With r2SCAN+rVV10, we obtain for the reaction O-H* + O-SnBr3* → (O)2SnBr2* + HBr (later ligand exchange; following O-H* + SnBr4 → O-SnBr3* + HBr; the grafted Sn is bonded to one O of the surface) on amorphous SiO2 with 4.1 OH/nm² (surface cell area 1.45 nm²) (remark: one patch of a glass that a learned potential made) a length of the new Sn-O bond in the product of 1.97 Å.